Calculated properties

r2SCAN meta-GGA predicts that a Ga atom (bonded to 5 O; 3.26 Å from the defect) at interstitial H (charge -1; as H on metal; nearest metals Ga at 1.6 Å, Zn at 1.8 Å, Ga at 3.1 Å, In at 3.2 Å and Ga at 3.3 Å) in amorphous multicomponent oxide with In, Ga and Zn cations in a mole ratio of 1:3:2 (remark: not checked against measurements; a learned potential made the glass; usually not the lowest form at this charge; without the cell's charged background, about 0.2 eV higher per unit of positive charge; with the core hole its sign may differ) has an initial-state Ga 1s binding-energy shift (relative to its element's mean in the defect-free film) of -0.12 eV and an initial-state Ga 1s binding-energy shift (relative to the same atom without the defect) of -0.05 eV.
DFT-LDA predicts that polar orthorhombic (Pca21) HfO2 with Na on 6.25% of the cation sites and compensating vacancies on 4.69% of the O sites (zero external stress, single Hf30Na2O61 SQS cell, concerted ferroelectric switching by O migration across the cation layers via Pbcm) (remark: not checked against measurements) has a switching barrier of 180.3 meV per formula unit, an energy of the reversed state relative to the start, with the dopants left in place of 17.0 meV per formula unit and a spontaneous polarization (half the charge switched along c) of 68.3 μC/cm².
LAK on r2SCAN geometries predicts that a Ga atom (bonded to 4 O at 1.86 to 1.89 Å) (the higher in coupling of 2 such) in amorphous In-Ga oxide (In:Ga = 1:1) (defect-free, quenched sample 5) (remark: such values missed their lab check; a learned potential made the glass) has a quadrupole coupling C_Q of ⁷¹Ga of -11.0 MHz.
r2SCAN on HSE06 geometries predicts that the N_O–N_O complex in Mg1 O1 (charge +3, spin 1/2, about C2v symmetry, nucleus: Mg with 5 O at 1.97 to 2.13 Å and 1 N at 2.17 Å, 2.17 Å from the atom with the most spin, mean of 2 alike) (remark: the isotropic part lacks core polarization) has an isotropic ²⁵Mg hyperfine coupling a of -5.90 MHz and an axial ²⁵Mg hyperfine coupling b (A∥ = a + 2b) of -1.11 MHz.
DFT-LDA gives tetragonal (P42/nmc) ZrO2 with Ge on 6.25% of the cation sites and Ce on 6.25% of the cation sites (stress-free, one quasi-random Zr28Ge2Ce2O64 cell) (remark: the same calculation in r2SCAN+rVV10 missed its lab check) an energy relative to the polar Pca21 phase of -75.2 meV per formula unit.
HSE06 hybrid DFT predicts that the Ca_Al–Mg_Al complex in sapphire (Al2O3) (global-minimum configuration found for each charge state) (remark: the pair may not be bound; not checked against measurements) has a change in formation energy at a hydrostatic volume change of -1.5% (charge -2, Fermi level at the valence band top) of 427 meV, a change in formation energy at a hydrostatic volume change of +1.5% (charge -2, Fermi level at the valence band top) of -422 meV, a change in formation energy at -2% biaxial strain in the (001) plane (charge -2, Fermi level at the valence band top) of 961 meV, a change in formation energy at +2% biaxial strain in the (001) plane (charge -2, Fermi level at the valence band top) of -1381 meV, a change in formation energy at -1% strain under uniaxial stress along [100] in the most favourable orientation (charge -2, Fermi level at the valence band top) of 151 meV and a change in formation energy at +1% strain under uniaxial stress along [100] in the most favourable orientation (charge -2, Fermi level at the valence band top) of -260 meV.
RPBE//rev-vdW-DF2 gives the reaction Ir(MeCp)(chd)* → Ir(cyclo[C(CH2)CHCHCHCH])(chd)* + H* on Ir(211) precovered with 7.7 NH per nm² (1.82 nm² cell, chd: 1,3-cyclohexadiene) an energy of the transition state relative to the gas-phase reactant of 2.41 eV.
PBEsol ΔSCF on r2SCAN+rVV10 geometries predicts that a surface Cu atom (bonded to O, and to C of the adsorbate; 0.5 Å below the adsorbate-free surface's top heavy atom) beside intact adsorbed Mo(CO)6 on clean Cu2O(111) slab (surface coverage 0.81 nm⁻²) (remark: its lab check passed, but had no case like this; another termination may be more stable; the surface is metastable, as it has a lower form; partly dissociated, with a bond stretched by over 18%; includes a rearrangement of the slab; its calibration, in a metal, may not carry over; a bond of the surface opens; less sure, as electrons probably drifted into a level that the hole pulls down; less sure for a transition metal in a compound) has a core-level Cu 2p3/2 binding energy (from the vacuum level of the adsorbate-free surface, calibrated to one measured line) of 938.28 eV.
HSE06 hybrid DFT gives the Al_Si–K_i complex in alpha-quartz SiO2 (P3221, No. 154) (charge +1, spin 1/2, about C1 symmetry, nucleus: Si with 4 O at 1.60 to 1.63 Å, 3.47 Å from the atom with the most spin) (remark: HSE06, which gave the structure, may spread the hole too far; the isotropic part lacks core polarization) an isotropic ²⁹Si hyperfine coupling a of 13.0 MHz and an axial ²⁹Si hyperfine coupling b (A∥ = a + 2b) of 0.46 MHz.
r2SCAN on r2SCAN+rVV10 geometries predicts that the reaction Si-C + HBr → Si-Br + H-C of one molecule with one Si-C bond in H-free amorphous silicon oxycarbide with 9 at.% C (Si42C10O64 model) (attack at Si with 2 O and 2 C nearest neighbors, breaking a typical 1.89 Å bond to C, which has 4 Si neighbors and bond angles of 82°, 112° and 120° with that bond) (remark: not checked against measurements; the glass is a bond-switching model) has an energy of the molecule beside the bond before it reacts (relative to the free gas and the empty glass) of -0.15 eV.
HSE06 hybrid DFT predicts that Cl_Sb in ordered AlSb0.5As0.5 (P-4m2, No. 115) (alloy with ordered site occupancies) has a distance from the Cl atom to its nearest neighbour, Al (charge +2) of 2.41 Å, a displacement of the Cl atom from the lattice site (charge +2) of 0.41 Å, a distance from the Cl atom to its nearest neighbour, Al (charge 0) of 2.32 Å and a displacement of the Cl atom from the lattice site (charge 0) of 1.07 Å.
DFT (PBEsol) predicts that Mo diffusion along the coincidence interface of Ru(0001) with O-terminated α-quartz SiO2(0001) (matched at 13:4 surface cells, rotated by 13.9°, SiO2 strained by -0.9% and -0.9%) (remark: the same calculation in r2SCAN missed its lab check; an idealized interface) has an energy of the substitutional Mo above the most stable state of Mo there of 0.00 eV and an energy of the pair of substitutional Mo and a vacancy on Ru sites above the most stable state of Mo there of 0.58 eV.
r2SCAN meta-GGA gives Zr_Ru in a-Ru37Ta37N26 (averaged over the different sites) (remark: not checked against measurements; a learned potential made the glass; only 1 site gave a value; sites were chosen for an easy hop of the host's atom) a binding energy to a neighbouring Ru vacancy (positive if they attract) of -0.25 eV.
r2SCAN molecular dynamics predicts that the recoil ejection of Cu from the surface of initially bare Cu(111), then modified (added Cl: 9.1 per nm²) (kick along the outward normal to the Cu atom, which has 9 Cu-Cu and 3 Cu-Cl bonds to the surface and lies 1.60 Å below the highest atom, 0.66 nm² cell at 0 K, one trajectory after a recoil of 7.485 eV) has a magnetic moment within the Cu's atomic spheres (at 87.12 fs) of 0.00 μB, a magnetic moment within the Cu's atomic spheres (at 105.53 fs) of 0.00 μB, a magnetic moment within the Cu's atomic spheres (at 123.95 fs) of 0.00 μB, a magnetic moment within the Cu's atomic spheres (at 150.29 fs) of 0.16 μB and a magnetic moment within the Cu's atomic spheres (at 181.55 fs) of 0.23 μB.
LC-ωPBE-D3(BJ)/SMD//B3LYP-D4 gives the combined attack of H3PO4(aq) and H3O⁺(aq) that cleaves the Si–N bond in silicon nitride modeled as the cluster Si(NH2)3-NH2 (3 more waters included explicitly, 1 mol dm⁻³ etchant with its components already associated, proceeds associatively) (remark: this method missed its lab check) a Gibbs energy of the reactant complex relative to the separated reactants (25 °C) of -52.3 kJ/mol, a Gibbs energy of the first intermediate relative to the separated reactants (adduct, 25 °C) of -72.3 kJ/mol and a Gibbs energy of the second transition state relative to the separated reactants (4 H transfers, 25 °C) of -59.4 kJ/mol.
ωB97M-V//ωB97X-D3(BJ) gives gaseous HfCl4(NCMe) (name: (acetonitrile)tetrachlorohafnium) a N 2p share of the extra electron's orbital in the rearranged anion of 35 %, a C 2p share of the extra electron's orbital in the rearranged anion of 21 %, a Hf 5d share of the extra electron's orbital in the rearranged anion of 18 %, a Cl 3p share of the extra electron's orbital in the rearranged anion of 11 %, a C 2s share of the extra electron's orbital in the rearranged anion of 4 % and a share of the extra electron's orbital in the rearranged anion that lies outside the free atoms' occupied shells of 7 %.
optB88-vdW//rev-vdW-DF2 gives the reaction AlH3(N(CH3)3)* → AlH3* + N(CH3)3* on Al/Ni-terminated NiAl(110) precovered with 1.2 iPr-dad per nm² (1.64 nm² cell, iPr-dad: 1,4-diisopropyl-1,4-diazabutadiene) (remark: the same calculation in rev-vdW-DF2 missed its lab check on clean surfaces' barriers; the barrier may be too high, as the path starts above the reactants' lowest state; the clean surface's cell may differ in width; the clean surface's value is doubtful) an energy of the transition state less that on the clean surface, both relative to the gas of 0.30 eV.
HSE06-D3//r2SCAN+rVV10 gives RuCp2 adsorbed on amorphous Ta2O5 with 4.7 OH per nm² (coverage 0.79 per nm², intact) (remark: not checked against measurements; one small patch, and a learned potential made the glass; the surface is metastable, as it has a lower form) an adsorption energy (negative if bound) of -1.29 eV.
HSE06 hybrid DFT predicts that an added S atom (bonded to 3 O at 1.50 to 1.51 Å and 1 In at 2.68 Å; 2.2 Å into the amorphous HfO2 from the interface) at an O vacancy with added S (charge +6; 2.2 Å into the amorphous HfO2 from the interface) in a stack of all-amorphous HfO2-on-In2O3 stack (remark: one small model of the interface; includes a wider rearrangement of the stack) has an intrinsic-atomic-orbital (IAO) charge of S (ground state) of 1.81 e.
ωB97M-V//ωB97X-D3(BJ) gives the gas-phase dissociative ionization e⁻ + Nb(CF3)Cl4 → Nb(CF3)Cl3 + Cl⁺ + 2 e⁻ (remark: not checked against measurements) a thermochemical threshold energy at 0 K of 15.95 eV.
HSE06 hybrid DFT gives Tc_Ge in rutile GeO2 (charge +2, spin 1/2, about D2h symmetry, nucleus: O with 3 Ge at 1.88 to 1.93 Å, 3.33 Å from the atom with the most spin, mean of 4 alike) a principal ¹⁷O hyperfine value (smallest in size) of 0.07 MHz, a principal ¹⁷O hyperfine value (middle in size) of -0.45 MHz, a principal ¹⁷O hyperfine value (largest in size) of -1.01 MHz and a core-polarization part of the isotropic ¹⁷O hyperfine coupling of -0.06 MHz.
HSE06-D3(BJ)//r2SCAN+rVV10 predicts that the ligand transfer F* + Zn(CH3)2 → CH3* + ZnF(CH3), which hands CH3 to a top Al atom (originally bonded to 6 F) on α-AlF3(01-12), six-coordinated site (lateral cell area of 1.92 nm²) (remark: not checked against measurements) has an energy of the most strongly bound state found (relative to the separated reactants) of -1.48 eV and a reaction energy (from the most strongly bound state found to the separated products) of 2.41 eV.
HSE06 hybrid DFT gives the B_Si–Ti_Hf complex in Hf1 O4 Si1 (I41/amd, No. 141) (charge 0, spin 1/2, about Cs symmetry, nucleus: Si with 4 O at 1.61 to 1.63 Å, 3.87 Å from the atom with the most spin) (remark: a lower, rearranged state exists) a net spin on the atom (in its Voronoi cell) of 0.000 electrons.
DFT-LDA predicts that monoclinic P21/c HfO2 co-doped with Ba (3.12%) and Mo (3.12%) on the cation sublattice (fully relaxed, single Hf30BaMoO64 SQS) has a mean static permittivity (at fixed strain) of 19.0, a lowest principal static permittivity (at fixed strain) of 15.4, a middle principal static permittivity (at fixed strain) of 19.8 and a highest principal static permittivity (at fixed strain) of 21.6.